Computed values

At the optB86b-vdW level, PdPb2 intermetallic (I4/mcm) (+0.5% biaxial strain in the (001) plane) shows an electronic density of states near the Fermi level (within about 0.2 eV) of 0.490 states/eV per atom, a ΔE vs. the undeformed cell of 0.447 meV atom⁻¹ and a mean in-plane stress (negative in compression) of 0.597 GPa.

At the DFT (PBEsol) level, a sheet of hafnium molybdenum selenide (HfMoSe4) (on the lattice of VMoSe4) shows a calculated bandgap energy of 0.00 eV.

According to PBE+D3(BJ), ZnCdSeTe (Pmm2) (-1% uniaxial strain along [010]) has a calculated bandgap energy of 0.68 eV.

At the DFT (r2SCAN) level, aluminum gallium nitride (Al5GaN6) (P4/mmm) shows a calculated min. direct gap of 3.972 eV.